{"compound": "η-carbide Nb3Cr3C", "method": "r2SCAN", "remark": "may be too low, without LO-TO splitting", "phonon cutoff frequency [cm^-1]": 677}
{"compound": "Sr6YSc(BO3)6", "space_group": "R-3, rhombohedral", "method": "r2SCAN", "phonon cutoff frequency [cm^-1]": 1360, "highest zone-center longitudinal optical phonon frequency [cm^-1]": 1355, "phonon band center [cm^-1]": 470, "Debye temperature from the first moment of the phonon density of states [K]": 901, "largest frequency gap in the phonon band structure [cm^-1]": 248, "zero-point energy [meV/atom]": 87.4}
{"compound": "Sr2SnO2Se2", "space_group": "C2/m, monoclinic", "method": "r2SCAN", "phonon cutoff frequency [cm^-1]": 641, "highest zone-center longitudinal optical phonon frequency [cm^-1]": 641, "phonon band center [cm^-1]": 206, "Debye temperature from the first moment of the phonon density of states [K]": 395, "largest frequency gap in the phonon band structure [cm^-1]": 111, "zero-point energy [meV/atom]": 38.3}
{"compound": "C14H14Cu2I2N4", "space_group": "P-1, triclinic", "method": "r2SCAN+rVV10", "phonon cutoff frequency [cm^-1]": 3173, "phonon band center [cm^-1]": 1075, "Debye temperature from the first moment of the phonon density of states [K]": 2061, "largest frequency gap in the phonon band structure [cm^-1]": 1355, "zero-point energy [meV/atom]": 199.8, "specific heat capacity at constant volume cV (T = 298 K) [kJ/(kg K)]": 0.575}
{"compound": "Na3NpO4(OH)2·2H2O", "space_group": "P21/c", "method": "r2SCAN", "phonon cutoff frequency [cm^-1]": 3493, "highest zone-center longitudinal optical phonon frequency [cm^-1]": 3493, "phonon band center [cm^-1]": 764, "Debye temperature from the first moment of the phonon density of states [K]": 1466, "largest frequency gap in the phonon band structure [cm^-1]": 1266, "zero-point energy [meV/atom]": 142.2}
{"compound": "CaY2S4", "space_group": "Pnma, orthorhombic", "method": "r2SCAN", "phonon cutoff frequency [cm^-1]": 353, "highest zone-center longitudinal optical phonon frequency [cm^-1]": 353, "phonon band center [cm^-1]": 194, "Debye temperature from the first moment of the phonon density of states [K]": 373, "largest frequency gap in the phonon band structure [cm^-1]": 0, "zero-point energy [meV/atom]": 36.1}
{"compound": "Na2Ca(SO4)2", "space_group": "C2/c", "method": "r2SCAN", "phonon cutoff frequency [cm^-1]": 1222, "highest zone-center longitudinal optical phonon frequency [cm^-1]": 1221, "phonon band center [cm^-1]": 455, "Debye temperature from the first moment of the phonon density of states [K]": 873, "largest frequency gap in the phonon band structure [cm^-1]": 342, "zero-point energy [meV/atom]": 84.6}
{"compound": "AuCu3-type ScIn3", "space_group": "Pm-3m, cubic", "method": "r2SCAN", "phonon cutoff frequency [cm^-1]": 197, "phonon band center [cm^-1]": 112, "Debye temperature from the first moment of the phonon density of states [K]": 216, "largest frequency gap in the phonon band structure [cm^-1]": 0, "zero-point energy [meV/atom]": 20.9, "specific heat capacity at constant volume cV (T = 298 K) [kJ/(kg K)]": 0.249}
{"compound": "BaCaMn2O5", "space_group": "P4/mmm, tetragonal", "method": "r2SCAN+U", "phonon cutoff frequency [cm^-1]": 728, "highest zone-center longitudinal optical phonon frequency [cm^-1]": 697, "phonon band center [cm^-1]": 316, "Debye temperature from the first moment of the phonon density of states [K]": 607, "largest frequency gap in the phonon band structure [cm^-1]": 0, "zero-point energy [meV/atom]": 58.9}
{"compound": "Gd3MoO7", "space_group": "P212121, orthorhombic", "method": "r2SCAN+U", "phonon cutoff frequency [cm^-1]": 838, "highest zone-center longitudinal optical phonon frequency [cm^-1]": 838, "phonon band center [cm^-1]": 317, "Debye temperature from the first moment of the phonon density of states [K]": 608, "largest frequency gap in the phonon band structure [cm^-1]": 15, "zero-point energy [meV/atom]": 59.0}
{"compound": "BiNiSbO6", "space_group": "P42nm, tetragonal", "method": "r2SCAN+U", "remark": "may be too low, without LO-TO splitting", "phonon cutoff frequency [cm^-1]": 743}
{"compound": "CaLa2Te4", "space_group": "P2/m, monoclinic", "method": "r2SCAN+rVV10", "phonon cutoff frequency [cm^-1]": 202, "highest zone-center longitudinal optical phonon frequency [cm^-1]": 202, "phonon band center [cm^-1]": 103, "Debye temperature from the first moment of the phonon density of states [K]": 197, "largest frequency gap in the phonon band structure [cm^-1]": 0, "zero-point energy [meV/atom]": 19.1}
{"compound": "Sr3GaN3", "space_group": "P63/m, hexagonal", "method": "r2SCAN", "phonon cutoff frequency [cm^-1]": 615, "highest zone-center longitudinal optical phonon frequency [cm^-1]": 615, "phonon band center [cm^-1]": 257, "Debye temperature from the first moment of the phonon density of states [K]": 494, "largest frequency gap in the phonon band structure [cm^-1]": 90, "zero-point energy [meV/atom]": 47.9}
{"compound": "CuPtS4", "space_group": "C2/c, monoclinic", "method": "r2SCAN+rVV10", "remark": "may be too low, without LO-TO splitting", "phonon cutoff frequency [cm^-1]": 478}
{"compound": "NdB4", "space_group": "P4/mbm, tetragonal", "method": "r2SCAN", "phonon cutoff frequency [cm^-1]": 1113, "phonon band center [cm^-1]": 543, "Debye temperature from the first moment of the phonon density of states [K]": 1042, "largest frequency gap in the phonon band structure [cm^-1]": 96, "zero-point energy [meV/atom]": 101.0, "specific heat capacity at constant volume cV (T = 298 K) [kJ/(kg K)]": 0.390}
{"compound": "maricite NaFePO4", "method": "r2SCAN+U", "phonon cutoff frequency [cm^-1]": 1145, "highest zone-center longitudinal optical phonon frequency [cm^-1]": 1145, "phonon band center [cm^-1]": 438, "Debye temperature from the first moment of the phonon density of states [K]": 839, "largest frequency gap in the phonon band structure [cm^-1]": 299, "zero-point energy [meV/atom]": 81.4}
{"compound": "SrW2O6", "space_group": "C2/m", "method": "r2SCAN+U", "phonon cutoff frequency [cm^-1]": 780, "highest zone-center longitudinal optical phonon frequency [cm^-1]": 772, "phonon band center [cm^-1]": 357, "Debye temperature from the first moment of the phonon density of states [K]": 684, "largest frequency gap in the phonon band structure [cm^-1]": 32, "zero-point energy [meV/atom]": 66.3}
{"compound": "TbAgTe2", "space_group": "P-421m, tetragonal", "method": "r2SCAN+rVV10", "phonon cutoff frequency [cm^-1]": 172, "highest zone-center longitudinal optical phonon frequency [cm^-1]": 172, "phonon band center [cm^-1]": 93, "Debye temperature from the first moment of the phonon density of states [K]": 178, "largest frequency gap in the phonon band structure [cm^-1]": 0, "zero-point energy [meV/atom]": 17.2}
{"compound": "Sr2MnHfSe5", "space_group": "Cmc21, orthorhombic", "method": "r2SCAN+rVV10", "phonon cutoff frequency [cm^-1]": 281, "highest zone-center longitudinal optical phonon frequency [cm^-1]": 281, "phonon band center [cm^-1]": 131, "Debye temperature from the first moment of the phonon density of states [K]": 251, "largest frequency gap in the phonon band structure [cm^-1]": 21, "zero-point energy [meV/atom]": 24.3}
{"compound": "Er(OH)2Cl", "space_group": "P21/m", "method": "r2SCAN+rVV10", "phonon cutoff frequency [cm^-1]": 3717, "highest zone-center longitudinal optical phonon frequency [cm^-1]": 3717, "phonon band center [cm^-1]": 746, "Debye temperature from the first moment of the phonon density of states [K]": 1431, "largest frequency gap in the phonon band structure [cm^-1]": 2800, "zero-point energy [meV/atom]": 138.7}
{"compound": "YCoAl2", "space_group": "Cmcm, orthorhombic", "method": "r2SCAN", "phonon cutoff frequency [cm^-1]": 356, "phonon band center [cm^-1]": 211, "Debye temperature from the first moment of the phonon density of states [K]": 405, "largest frequency gap in the phonon band structure [cm^-1]": 0, "zero-point energy [meV/atom]": 39.2, "specific heat capacity at constant volume cV (T = 298 K) [kJ/(kg K)]": 0.449}
{"compound": "DyZnPO", "space_group": "R-3m, rhombohedral", "method": "r2SCAN", "phonon cutoff frequency [cm^-1]": 569, "highest zone-center longitudinal optical phonon frequency [cm^-1]": 568, "phonon band center [cm^-1]": 240, "Debye temperature from the first moment of the phonon density of states [K]": 461, "largest frequency gap in the phonon band structure [cm^-1]": 36, "zero-point energy [meV/atom]": 44.7}
{"compound": "phenakite-type BeP2N4", "method": "r2SCAN", "phonon cutoff frequency [cm^-1]": 1244, "highest zone-center longitudinal optical phonon frequency [cm^-1]": 1244, "phonon band center [cm^-1]": 658, "Debye temperature from the first moment of the phonon density of states [K]": 1262, "largest frequency gap in the phonon band structure [cm^-1]": 12, "zero-point energy [meV/atom]": 122.3}
{"compound": "Ti8AlC4", "space_group": "I4/m", "method": "r2SCAN", "phonon cutoff frequency [cm^-1]": 680, "phonon band center [cm^-1]": 360, "Debye temperature from the first moment of the phonon density of states [K]": 690, "largest frequency gap in the phonon band structure [cm^-1]": 159, "zero-point energy [meV/atom]": 66.9, "specific heat capacity at constant volume cV (T = 298 K) [kJ/(kg K)]": 0.543}